Computed values

Task: estimate the SG4 result for Ga$_{4}$Zr$_{3}$ (space group Immm).
Answer: N(E) within ~0.2 eV of E$_{F}$ 0.457 states/eV per atom

Q: What does HSE06+BSE give for AlCaNO (space group Pca2$_{1}$)?
A: The index of refraction n at a wavelength of 589 nm accounting for electron-hole attraction is 2.022.

Q: What does r²SCAN give for Mg$_{4}$NiPd$_{2}$RhSb$_{4}$ (space group I222) (in the Mg$_{4}$NiRhCo$_{2}$Sb$_{4}$ lattice)?
A: The N(E) within ~0.4 eV of E$_{F}$ is 0.457 states/eV per atom.

Task: estimate the MACE-MPA-0 (machine-learned potential) result for NSc$_{4}$Zr (space group C2/c).
Answer: incompressibility 72 GPa